1. orthorhombic Cd3Hg2S4Te (Imm2), at p = 4 GPa: r²SCAN volume 25.7 Å³ per atom
2. tetragonal RhIn2 (I4/mcm): GGA-PBEsol elastic constant C44 48.45 GPa, Drude plasma energy (mean over directions) 6.625 eV, Drude plasma energy (in the basal plane) 7.256 eV, Drude plasma energy (along c) 5.135 eV, resistivity times mean free path, ρλ (mean over directions) 9.391 10⁻¹⁶ Ω m², resistivity times mean free path, ρλ (in the basal plane) 7.954 10⁻¹⁶ Ω m²
3. hexagonal HfAuGa (P-6m2): r²SCAN (remark: doubtful: the cell's symmetry or starting geometry may have kept it from a lower structure) volume 17.8 Å³ per atom
4. hcp Sr (P6_3/mmc): TPSS density of states within about 0.2 eV of the Fermi level 1.445 states/eV per atom, mean Fermi velocity 2.683 10⁵ m/s
5. tetragonal NaHgSbTe4 (I-4): HSE (remark: doubtful) hole mass (harmonic mean over directions) 0.736 m_e
6. tetragonal Ni2CuIn (I4/mmm): HSE12 calculated band gap 0.00 eV
7. tetragonal Ag2InGaSe4 (I-4): HSE volume 26.7 Å³ per atom
8. tetragonal AgAl5 (P4/mmm): r²SCAN lattice constant a 2.856 Å, lattice constant c 11.88 Å, density 4.160 g/cm³, mean distance to the nearest neighbour 2.821 Å